Si: silicon with 1 Al, 1 Si and 1 H added, in charge state +2, structure fea09e | PBEsol | total energy change from the initial state: 0.67 eV
HfO2: monoclinic HfO2 with 1 Ti added, and 1 Hf and 1 O removed, structure ce7bfa | PBEsol | total energy change from the initial state: -0.30 eV
SiO2: α-quartz with 1 F, 2 Ge and 2 O added, and 2 Si removed, in charge state −1, structure 0da244 | r2SCAN | total energy change from the initial state: -1.94 eV
GaN: GaN with 1 C, 1 Si and 2 H added, and 1 Ga removed, in charge state +2, structure edd58b | PBEsol | total energy change from the initial state: -4.14 eV
MgO: MgO with 1 C and 2 O added, and 2 Mg removed, in charge state −2, structure f9fd7f | PBEsol | total energy change from the initial state: -0.77 eV
Ge: germanium with 3 O added, structure 2ed57c | PBEsol | total energy change from the initial state: 0.00 eV